First-principles data

Ga3AuSc4 [P4/mmm, #123] / DFT (PBEsol) / elastic constant C33: 106.8 GPa / elastic constant C44: 64.93 GPa / Poisson's ratio (Hill average): 0.342 / longitudinal speed of sound in a polycrystal: 4.539 km/s / transverse speed of sound in a polycrystal: 2.227 km/s / elastic Debye temperature: 281.4 K